TiWSi4 (space group F222), neutral Ti vacancy, 36-atom cell; DFT (PBEsol); mean outward displacement of first-shell atoms from the defect site -0.047 angstrom; maximum change in position of a host atom 0.151 angstrom